Within DFT (r2SCAN), substitutional Mn on Si sites at the (101) twin boundary of MnP-type NiSi (preferred segregation site, areal solute density 1/1.01 nm⁻²) is found to have a shortest Mn–Ni interatomic distance involving the solute of 2.44 Å, a shortest Mn–Si interatomic distance involving the solute of 2.70 Å, a Bader charge of the Mn solute of 0.83 e, a local magnetic moment of the Mn solute from Hirshfeld analysis of 3.93 μB and a Voronoi polyhedral volume of the Mn solute atom of 14.8 Å3.